Q: What does the study of adsorption in HSE06 (starting from r²SCAN's structures) give for the (110) face of indium disilicate in No. 12?
A: The OH adsorption energy (HSE06) is 2.22 eV.

Q: What does the study of adsorption in HSE06 (starting from r²SCAN's structures) give for the (102) face of CaPd<sub>4</sub>P<sub>3</sub> in No. 123?
A: The OH adsorption energy (HSE06) is -0.28 eV, the DFT-HSE06 adsorption energy of atomic oxygen is -1.13 eV and the HSE06 adsorption energy of O relative to that of OH is -0.85 eV.

Task: estimate the the study of adsorption in HSE06 (starting from r²SCAN's structures) result for the (210) face of tetragonal perovskite barium titanate.
Answer: OH adsorption energy (HSE06) 1.50 eV

Task: estimate the the study of adsorption in HSE06 (starting from r²SCAN's structures) result for the (010) face of Zr<sub>2</sub>CuGe<sub>4</sub> in No. 63 (slab: large).
Answer: OH adsorption energy (HSE06) -0.089 eV

Task: estimate the the study of adsorption in HSE06 (starting from r²SCAN's structures) result for the (110) face of FeCrTeO<sub>6</sub> in No. 102.
Answer: OH adsorption energy (HSE06) 0.43 eV

Q: What does the study of adsorption in HSE06 (starting from r²SCAN's structures) give for the (001) surface of BaGe2O5 in Cmce?
A: The OH adsorption energy (HSE06) is 2.75 eV.

Task: estimate the the study of adsorption in HSE06 (starting from r²SCAN's structures) result for the (110) surface of TiSnO3 in I4/m.
Answer: OH adsorption energy (HSE06) 1.16 eV

Task: estimate the the study of adsorption in HSE06 (starting from r²SCAN's structures) result for the (001) face of KV<sub>3</sub>O<sub>7</sub> in No. 12.
Answer: OH adsorption energy (HSE06) 2.02 eV

Task: estimate the the study of adsorption in HSE06 (starting from r²SCAN's structures) result for the (001) face of HfZr<sub>4</sub>TiSi<sub>4</sub> in No. 83.
Answer: OH adsorption energy (HSE06) -2.534 eV

Q: What does the study of adsorption in HSE06 (starting from r²SCAN's structures) give for the (0001) face of PbTiS<sub>2</sub> in No. 166?
A: The OH adsorption energy (HSE06) is 0.33 eV and the HSE06 adsorption energy of Cl relative to that of OH is -1.242 eV.

Task: estimate the the study of adsorption in HSE06 (starting from r²SCAN's structures) result for the (010) surface of MgZrMo3O12 in Pna21.
Answer: OH adsorption energy (HSE06) 1.35 eV

Q: What does the study of adsorption in HSE06 (starting from r²SCAN's structures) give for the (001) surface of SrLaFeO4 in P4/nmm?
A: The OH adsorption energy (HSE06) is 1.49 eV.

Q: What does the study of adsorption in HSE06 (starting from r²SCAN's structures) give for the (20-1) face of magnesium metavanadate in No. 12?
A: The OH adsorption energy (HSE06) is 2.29 eV.

Task: estimate the the study of adsorption in HSE06 (starting from r²SCAN's structures) result for the (010) face of Y<sub>3</sub>GaO<sub>6</sub> in No. 36.
Answer: OH adsorption energy (HSE06) 0.33 eV

Q: What does the study of adsorption in HSE06 (starting from r²SCAN's structures) give for the (001) face of inverse spinel nickel ferrite in No. 91 (slab: large)?
A: The OH adsorption energy (HSE06) is 0.027 eV.